formula; theory; reflectivity at 450 nm [%]; reflectivity at 550 nm [%]; reflectivity at 633 nm [%]; reflectivity at 650 nm [%]
AuCu3-type NpGa₃; r2SCAN meta-GGA; 63; 67; 66; 65